ZrCl4 on AlN(10-10) where each outermost Al holds one NH2 and each outermost N holds one H, molecular adsorption, coverage 1.08 nm⁻² / r2SCAN+rVV10 / shortest Zr(adsorbate)-N(surface) bond length 2.36 Å / shortest H-bond distance r(H···Cl), surface N-H donor 2.41 Å / largest change in zirconium-chlorine bond length on adsorption 0.133 Å